First-principles data

DFT-HSE06 gives interstitial W in monoclinic HfO2 [P21/c] (charge -1, spin 1/2, about C1 symmetry, nucleus: Hf with 7 O at 2.07 to 2.24 Å, 2.88 Å from the atom with the most spin) (remark: hardly checked against measurements for such a metal; the isotropic part lacks core polarization) a ¹⁷⁷Hf Fermi contact hyperfine interaction of -7.38 MHz and a dipolar ¹⁷⁷Hf hyperfine coupling constant T (A∥ = a_iso + 2T) of -0.63 MHz.